Computed values

Formula & Symmetry & Case & Method & Remark & Result \\
\hline
zinc and zirconium co-doped zinc blende GaN, 4.17 at.% Zn and 4.17 at.% Zr on the cation sublattice & - & relaxed lattice parameters and positions (zero stress), one Ga44Zn2Zr2N48 SQS, no configurational averaging & r2SCAN+rVV10 & not checked against measurements & relative energy (wurtzite phase = 0) 25.5 meV per formula unit \\
a-InGaO (In:Ga = 1:1) & - & Ga atom (bonded to 4 O; 3.70 Å from the defect) at interstitial H (charge -1; as H on metal; nearest metals Ga at 1.6 Å, Ga at 2.0 Å, Ga at 2.8 Å, In at 3.2 Å and In at 3.2 Å) & DFT-r2SCAN & not checked against measurements; a learned potential made the glass; usually not the lowest form at this charge; without the cell's charged background, about 0.2 eV higher per unit of positive charge; with the core hole its sign may differ & initial-state chemical shift of the Ga 1s binding energy from its mean in the defect-free film -0.13 eV; Ga 1s binding energy shift without final-state effects, relative to the same atom in the absence of the defect -0.07 eV \\
SiCl2OC(CH3)(CHC(CH3)(O)) adsorbed on Ru/Si-terminated CsCl-type RuSi(110) & - & - & rev-vdW-DF2 & - & shortest interfacial O–Ru bond, adsorbate O to surface Ru 2.17 Å; shortest interfacial C–Ru bond, adsorbate C to surface Ru 2.20 Å; shortest interfacial Si–Ru bond, adsorbate Si to surface Ru 2.34 Å; shortest interfacial Cl–Ru bond, adsorbate Cl to surface Ru 2.65 Å; max. C-C bond length (adsorbate) 1.51 Å; longest C-O bond length in the adsorbate 1.38 Å \\
H2O2-mediated Si–O bond scission in the SiO2 model cluster Si(OH)3-OSiH3 in water without cleavage of the etchant's O–O bond & - & extra explicit waters: 3, etchant: 1 M, mechanism: associative & r2SCAN-D4/SMD//B3LYP-D4 & this method missed its lab check & overall free-energy barrier ΔG‡ (25 °C, largest climb from the reactants or any earlier minimum) 85.5 kJ/mol; decadic logarithm of the Eyring–Polanyi rate per bond in s⁻¹ at 25 °C with etchant at 1 mol dm⁻³ -2.2 \\
wurtzite AlN with In on 16.7% of the cation sites & - & (0001) film at 0% biaxial strain, one quasi-random Al40In8N48 cell & r2SCAN+rVV10 & not checked against measurements & basal-plane static dielectric constant at fixed strain 8.40; κ33 (static, fixed strain) 9.78 \\
Ni(cyclo[CCHCHCHCH])(CH2CHCH2) adsorbed on Al/Ni-terminated NiAl(110) precovered with 12.8 Al per nm² & - & in-plane cell area 0.94 nm² & optB88-vdW//rev-vdW-DF2 & the same calculation in rev-vdW-DF2 missed its lab check on clean surfaces; the surface itself rearranges; an adsorbed state may be short-lived & E_f [reference phases: Ni(s), CH4(g), H2(g)] 7.80 eV; change in adsorption energy relative to the clean surface (positive = weaker binding) -0.91 eV \\
amorphous TiO2 surface with an OH density of 4.1 nm⁻² & - & reaction C4H12NOSi* + H2O → C4H13NOSi + OH* at a full inhibitor layer of bis(dimethylamino)dimethylsilane (bound by SiMe2(NMe2)2 + H* → SiC4H12N* + C2H7N; 2.0 per nm²), 1.46 nm² surface unit cell, gas-phase pressure of 10 Pa & transition-state theory on r2SCAN+rVV10 & this method missed its lab check on layers' densities and losses; one patch of a glass that a learned potential made & activation energy from the local Arrhenius slope for gaseous product desorption at 250 °C 1.51 eV; log10(ν_des / s⁻¹) of the gaseous product at 250 °C 20.5; decadic logarithm of the rate constant for release of the gaseous product from the surface in s⁻¹ at 250 °C 6.0 \\
diamond-cubic germanium & Fd-3m & Ba on a lattice site (Ba_Ge) & DD-RSH-CAM & an unsure finite-size correction; not converged with the cell's size; spin-orbit coupling matters here, and is left out; a charge may not be stable; this method missed its lab check & E(-/0) - E_VBM 0.28 eV; E_CBM - E(-/0) 0.43 eV \\
CpH adsorbed on Al-terminated θ-CuAl2(001) & - & - & RPBE//rev-vdW-DF2 & the same calculation in rev-vdW-DF2 missed its lab check & Ead (negative = bound) -0.62 eV; reaction energy of formation from gaseous CH4 and gaseous H2 5.88 eV \\
monoclinic hafnia & - & Ti dopant on a Hf site (Ti_Hf), charge -1, spin 1/2, about C1 symmetry, nucleus: O with 2 Hf at 2.02 to 2.04 Å and 1 Ti at 2.06 Å, 2.06 Å from the atom with the most spin & r2SCAN on HSE06 geometries & in a test radical the isotropic part was over 25% off the all-electron value & ¹⁷O Fermi contact term 2.81 MHz; axial component of the ¹⁷O hyperfine tensor, (A∥ − A_iso)/2 -1.20 MHz \\
wurtzite gallium(III) nitride & - & Ta dopant on a Ga site (Ta_Ga), energetically preferred configuration in each charge state & HSEsol & not checked against measurements & lowest diagonal component of the elastic dipole tensor in its principal axes, for charge state +2 and a Fermi level at the valence band edge (positive if it swells the crystal) 2.4 eV; middle eigenvalue of the elastic dipole tensor, charge state +2, EF at the valence band maximum (positive for lattice expansion) 11.6 eV; highest principal component of the elastic dipole tensor, P_max (charge state +2, Fermi level at the valence band maximum, positive for expansion of the host) 11.6 eV \\
bare TiN(100) & - & reaction [C2H3O2]* + HfCl4 → Cl* + [C2H3O2]HfCl3* at a full inhibitor layer of acetic acid (bound by AcOH → C2H3O2* + ½ H2; 5.6 per nm²), 1.78 nm² cell, gas at 10 Pa & transition-state theory on r2SCAN+rVV10 & not checked against measurements; from a constrained structure, not a true saddle; in the adsorbed product the ligand only bridges to the surface; other bonds change too; with estimated vibrations & common logarithm of the rate coefficient for the reverse process (per second) at 250 °C -4.8 \\